DFT results

Compound & Symmetry & Method & Result & experimental value \\
\hline
CsGaSb3As & Pnma & r2SCAN+rVV10 & D_calc 5.44 g/cm^3; energy relative to the most stable decomposition products -1 meV atom⁻¹; cohesive energy 2.92 eV/atom & - \\
Ag2CdGeTe4 & I-4 & r²SCAN & D_calc 5.85 g/cm^3; energy relative to the most stable decomposition products -5 meV atom⁻¹; cohesive energy 2.69 eV/atom & - \\
Ca3As2F4 & Pmm2 & r²SCAN & D_calc 3.74 g/cm^3; cohesive energy 4.80 eV/atom; DOS at EF 0.102 per eV per atom & - \\
tetragonal LaNbO4 & - & r²SCAN & D_calc 5.79 g/cm^3; energy relative to the most stable decomposition products -82 meV atom⁻¹; cohesive energy 7.03 eV/atom & LaNbO4 (monoclinic, C2/c): density 5.906 g/cm³ (powder, X-ray density, XRD unit cell) \\
MgRu2Ir3 & P-62m & r²SCAN & D_calc 15.67 g/cm^3; energy relative to the most stable decomposition products 180 meV atom⁻¹; cohesive energy 5.96 eV/atom; DOS at EF 0.89 per eV per atom & - \\
TbGaAl & P-6m2 & r²SCAN & D_calc 6.89 g/cm^3; energy relative to the most stable decomposition products 21 meV atom⁻¹; DOS at EF 0.35 per eV per atom & - \\
CsCuPTeSe2 & P21/c & r²SCAN & D_calc 4.61 g/cm^3; cohesive energy 3.12 eV/atom & - \\
Rb2Ru2Re4Te11 & C2/c & r²SCAN & D_calc 7.44 g/cm^3; energy relative to the most stable decomposition products 80 meV atom⁻¹; cohesive energy 4.01 eV/atom & - \\
TaS3 & Pnma & vdW-DF3-opt2 & D_calc 6.42 g/cm^3; energy relative to the most stable decomposition products 33 meV atom⁻¹; DOS at EF 0.22 per eV per atom & TaS3 (monoclinic, P21/m): density 6.2 g/cm³ (X-ray diffraction) \\
Sc4SeS4 & C2/m & r²SCAN & D_calc 3.52 g/cm^3; energy relative to the most stable decomposition products 43 meV atom⁻¹; cohesive energy 5.51 eV/atom; DOS at EF 0.44 per eV per atom & - \\
Cu2InBSe4 & I-4 & r²SCAN & D_calc 5.73 g/cm^3; energy relative to the most stable decomposition products 51 meV atom⁻¹; cohesive energy 3.66 eV/atom & - \\
Mn3Pt & P63/mmc & r²SCAN & D_calc 10.27 g/cm^3; energy relative to the most stable decomposition products 24 meV atom⁻¹; cohesive energy 4.30 eV/atom; DOS at EF 0.48 per eV per atom & - \\
Pd3BH & R3c & r²SCAN & D_calc 9.76 g/cm^3; cohesive energy 4.36 eV/atom; DOS at EF 0.247 per eV per atom & - \\
Sn4SbTe7 & P-3m1 & vdW-DF-cx & D_calc 6.59 g/cm^3; energy relative to the most stable decomposition products 21 meV atom⁻¹; DOS at EF 0.46 per eV per atom & - \\
RhTe2 & P-3m1 & LDA & D_calc 8.67 g/cm^3; energy relative to the most stable decomposition products 36 meV atom⁻¹; DOS at EF 0.52 per eV per atom & density 8.26 g/cm³ (X-ray density) \\
V2Mo3O14 & Pmn21 & r2SCAN+U & D_calc 3.95 g/cm^3; energy relative to the most stable decomposition products 24 meV atom⁻¹ & - \\
Ga4GeAs3 & I-42m & r²SCAN & D_calc 5.22 g/cm^3; energy relative to the most stable decomposition products 66 meV atom⁻¹; cohesive energy 3.25 eV/atom; DOS at EF 0.34 per eV per atom & - \\
marcasite-type FeSe2 & - & r²SCAN & D_calc 7.19 g/cm^3; energy relative to the most stable decomposition products 21 meV atom⁻¹; cohesive energy 3.54 eV/atom & density 7.134 g/cm³ (ferroselite, 298 K, X-ray cell volume) \\
Ni2Ir & Cmcm & r²SCAN & D_calc 14.32 g/cm^3; energy relative to the most stable decomposition products 29 meV atom⁻¹; cohesive energy 5.46 eV/atom; DOS at EF 0.83 per eV per atom & - \\
Mg2Ti6Zn & I4/mmm & r2SCAN+rVV10 & D_calc 4.19 g/cm^3; energy relative to the most stable decomposition products 38 meV atom⁻¹; cohesive energy 3.88 eV/atom; DOS at EF 0.84 per eV per atom & - \\
ordered Ga0.5Al0.5Sb & P-4m2 & r2SCAN+rVV10 & D_calc 4.90 g/cm^3; energy relative to the most stable decomposition products 3 meV atom⁻¹; cohesive energy 3.30 eV/atom & - \\
Ag2BeSiO4 & Pc & r²SCAN & D_calc 5.88 g/cm^3; energy relative to the most stable decomposition products 14 meV atom⁻¹; cohesive energy 5.13 eV/atom & - \\
Lu2HfN3 & P-3m1 & r²SCAN & D_calc 12.56 g/cm^3; energy relative to the most stable decomposition products 4 meV atom⁻¹; cohesive energy 6.95 eV/atom; DOS at EF 0.16 per eV per atom & - \\
VNiPt2 & I4/mmm & r²SCAN & D_calc 15.37 g/cm^3; cohesive energy 5.67 eV/atom; DOS at EF 0.793 per eV per atom & - \\
CsAlTiO4 & F-43m & r²SCAN & D_calc 3.25 g/cm^3; energy relative to the most stable decomposition products 30 meV atom⁻¹; cohesive energy 5.95 eV/atom & - \\
BaPtBi & P-6m2 & r2SCAN+rVV10 & D_calc 9.75 g/cm^3; energy relative to the most stable decomposition products 10 meV atom⁻¹; cohesive energy 4.50 eV/atom; DOS at EF 0.65 per eV per atom & - \\
WMoSe2S2 & P-6m2 & r2SCAN+rVV10 & D_calc 7.18 g/cm^3; energy relative to the most stable decomposition products 14 meV atom⁻¹; cohesive energy 5.13 eV/atom & - \\
CdZrTe2I2 & P-3m1 & r2SCAN+D4 & D_calc 5.77 g/cm^3; energy relative to the most stable decomposition products 26 meV atom⁻¹ & - \\
Sc2Pt3Si2 & Pbam & r²SCAN & D_calc 10.82 g/cm^3; energy relative to the most stable decomposition products -35 meV atom⁻¹; cohesive energy 6.19 eV/atom; DOS at EF 0.17 per eV per atom & - \\
C49 HfSi2 & Cmcm & r2SCAN+D4 & D_calc 8.09 g/cm^3; energy relative to the most stable decomposition products -2 meV atom⁻¹; DOS at EF 0.20 per eV per atom & density 8.03 g/cm³ (theoretical density) \\
Ge31Si & P-4m2 & r²SCAN & D_calc 5.20 g/cm^3; energy relative to the most stable decomposition products 0 meV atom⁻¹; cohesive energy 3.90 eV/atom & - \\
Zr3Ta2Sn3 & P63/mcm & r²SCAN & D_calc 9.70 g/cm^3; energy relative to the most stable decomposition products 45 meV atom⁻¹; cohesive energy 5.77 eV/atom; DOS at EF 0.64 per eV per atom & - \\